Simulation summary

At the r2SCAN-L level, Ag2 Au2 Sn1 in #8 (remark: doubtful: it includes the strain energy of another functional's geometry) shows an energy of mixing from Ag4Sn and Au4Sn in the I4/m structure of -41.87 meV/atom.